Computed values

Within r2SCAN meta-GGA, HfPd₂Au (space group P4/mmm, tetragonal) is found to have a formation energy of -0.68 eV/atom.
Within DFT-LDA, the neutral Ga self-interstitial in Ag₃GaBi₃S₈ (space group R-3m, rhombohedral) (calculated in a cell of 30 atoms) is found to have a density of states within about 0.4 eV of the Fermi level of 0.116 states/eV per atom.